Calculated properties

## the coincidence interface of RhAl(110) with O-terminated α-quartz SiO2(0001), matched at 10:6 surface cells, rotated by 0°, SiO2 strained by 0.9% and -1.1%
DFT (r2SCAN) results
remark: an idealized interface; a lower structure may exist; the partner has distorted
minimum interfacial Al-O distance: 1.72 Å
minimum interfacial Al-Si distance: 2.69 Å
minimum interfacial Rh-O distance: 2.26 Å
minimum interfacial Rh-Si distance: 3.27 Å